Computed values

crystal	space group	system	functional	remark	surface energy γ [J/m^2]
(11$\bar{2}$4)-oriented YTaB$_{4}$ surface	P6/mmm, no. 191	-	r2SCAN meta-GGA	-	2.6
(113)-oriented LiAg$_{6}$Au surface	P4/mmm, no. 123	-	r2SCAN meta-GGA	-	0.9
(210)-oriented Cs$_{2}$HgCdF$_{6}$ surface	Fm$\bar{3}$m, no. 225	-	r2SCAN meta-GGA	-	0.5
(150)-oriented Li$_{5}$AgIn$_{4}$Al$_{2}$Te$_{12}$ surface	C2, no. 5	-	r2SCAN meta-GGA	-	0.4
(110)-oriented HgGa$_{2}$SiAs$_{4}$ surface	I$\bar{4}$, no. 82	-	r2SCAN meta-GGA	may be polar	0.6
(010)-oriented CrMoSe$_{4}$ surface	Pm, no. 6	-	r²SCAN+rVV10	-	1.1
(02$\bar{2}$1)-oriented Ni$_{4}$SiP$_{7}$ surface	R3, no. 146	non-spin-polarized	r2SCAN meta-GGA	-	1.3
(0001)-oriented Re$_{6}$OsIr surface	P$\bar{3}$m1, no. 164	-	r2SCAN meta-GGA	-	2.9
(001)-oriented Fe$_{2}$CoNi surface	Pmmm, no. 47	-	r2SCAN meta-GGA	-	2.4
(10$\bar{1}$)-oriented Y$_{2}$HfN$_{3}$ surface	C2/m, no. 12	-	r2SCAN meta-GGA	-	1.3
Al3Si2	Pmma	(100) surface	DFT (PBEsol)	-	1.1
NaZnMoO4(OH)	Pnma	(210) surface	r²SCAN+rVV10	-	0.7
(102)-oriented stannite Cu$_{2}$HgSiTe$_{4}$ surface	-	-	r²SCAN+rVV10	-	0.5
MgAl3NOF12	Cm	(010) surface	r²SCAN+rVV10	-	0.8
(001)-oriented Sc$_{2}$PS surface	P4/mmm, no. 123	-	r2SCAN meta-GGA	-	0.8
(111)-oriented Ir$_{2}$Pt$_{6}$BeSi$_{3}$ surface	F$\bar{4}$3m, no. 216	-	r2SCAN meta-GGA	-	1.9